Simulation summary

Q: What does r2SCAN+rVV10 give for the (121) surface of BeHgSi2As4 (I-4)?
A: The E$_{surf}$ is 0.85 J/m².

Task: estimate the r²SCAN result for a Zr$_{4}$AgSr$_{23}$O$_{32}$(110) slab (No. 65).
Answer: E$_{surf}$ 0.62 J/m²